Computed values

HSE06 run on In2PSb (space group P1), Ge substituting for Sb (site 2 of 2), 1 in 9 (remark: doubtful) finished: ΔE_sub = 1.3 eV